First-principles data

With RPBE against the same mixture, we obtain for C₂VW (P6₃/mmc) (compare: mixture) an energy in RPBE above the mixture of its competing phases of 40 meV per atom.
With PBE, we obtain for AsBV₂ (R3̄m) a shear modulus of 63 GPa and a Young's modulus of 169 GPa.